DFT results

Compound, Space group, Case, Method, Remark, Formation energy [eV per atom], measured
monoclinic Ru₄Cu₂NiAl₇, "C2/m, No. 12", -, PBEsol, -, -0.57, -
B4P3As, R3m, -, LDA, -, -0.35, -
Ni6N, P-31m, -, PBEsol, -, -0.01, -
trigonal SnGeIn₂O₅, "P3m1, No. 156", -, rev-vdW-DF2, -, -1.25, -
trigonal HfPd₂O₆, "P3̄1m, No. 162", -, LDA, -, -1.77, -
fluorite TiO₂, "Fm3̄m, No. 225", -, RPA@r2SCAN, -, -2.94, "TiO2 (rutile, P42/mnm): formation enthalpy = -945 kJ/mol (298.15 K)"
tetragonal Sc₂FeAl₄Si₂, "I4/mmm, No. 139", -, MS-PBEl, -, -0.45, -
cubic CoCuBi, "F4̄3m, No. 216", -, r2SCAN+rVV10, doubtful: it includes the strain energy of another functional's geometry, 0.72, -
rhombohedral Ag₂WBr₆, "R3̄, No. 148", -, LDA, doubtful: it includes the strain energy of another functional's geometry, -0.58, -
trigonal HfMoNb, "P3m1, No. 156", -, LDA, doubtful: it includes the strain energy of another functional's geometry, -0.02, -
monoclinic Ga₄TeS₃, "C2/m, No. 12", P1 order with 50% unlike pairs, r2SCAN+D3(BJ), doubtful: it includes the strain energy of another functional's geometry, -0.70, -
Sr4RhAg3, R-3m, -, PET-OMat-S (machine-learned potential), -, -0.25, -
tetragonal Ag₂AlGaSe₄, "I4̄, No. 82", -, HSE06, -, -0.68, -
Zn2GeTe4, I-42m, -, LDA, -, -0.12, -
rhombohedral BaSrScNbO₆, "R3, No. 146", -, SevenNet-0 (machine-learned potential), -, -3.11, -
tetragonal HoBi₂O₄Cl, "P4/mmm, No. 123", -, SCAN+rVV10, -, -2.24, -
rhombohedral WTiCSi, "R3m, No. 160", -, PET-MAD-S 1.6 (machine-learned potential), -, -0.44, -
orthorhombic LaTaO₄, "Pbca, No. 61", -, MS-PBEl, doubtful: it includes the strain energy of another functional's geometry, -3.16, -
hexagonal Pd₂InTe, "P6̄m2, No. 187", -, HSE06, -, -0.58, -
monoclinic Zr₄V₄SiGe₃, "Pm, No. 6", -, BLYP, doubtful: it includes the strain energy of another functional's geometry, -0.51, -
tetragonal CaSnTe₂, "P4/mmm, No. 123", -, PBEsol, -, -0.96, -
monoclinic Ca₂NiI, "P2₁/m, No. 11", -, PBEsol, -, -0.75, -
Rh7Al, Fm-3m, -, r2SCAN, -, -0.29, -
BaGe3Te4, Pm, -, r2SCAN, -, -0.50, -